First-principles data

Within r2SCAN, a substitutional P impurity at the Sb site (P_Sb) (next to 1 Al and 3 Ga) in Al2GaSb3 (#156) (1 out of 12) is found to have an energy of substitution of -0.18 eV.
a Cd2CaAs2(11-20) slab (#164) (thickness t = 6.7 Å) was studied in MS2, where its ionisation energy equals 4.49 eV.
Within PBEsol, a LaAg2Mg(110) slab (#225) (thickness t = 7.6 Å) is found to have a work function of 2.99 eV.
Within PET-OMAD-S (machine-learned potential), the (100) surface of SnBi (I-4m2) (9.3 Å film) is found to have a surface energy σ of 0.36 J m⁻².
In2LuGaO6 (#146) was studied in PBE+D3, where its mean atomic volume equals 12.5 Å³/atom.
a NiAs-type SnPt(10-10) slab (thickness t = 10.7 Å) was studied in PBEsol, where its avg. NN distance r_NN equals 2.699 Å, its vertical distance between the film's topmost and bottommost nuclei equals 9.237 Å and its smallest interatomic separation equals 2.684 Å.
a Ga3InAl2Sb6(10-10) slab (#157) (thickness t = 6.6 Å) was studied in PBEsol, where its surface energy σ equals 0.53 J m⁻².
Within HSE06, the (010) surface of beta-PtI2 (P21/c) (8.5 Å film) (remark: doubtful: the step to a band edge, which was taken from another method's bands, may not hold here) is found to have a calculated lowest direct bandgap of 0.859 eV.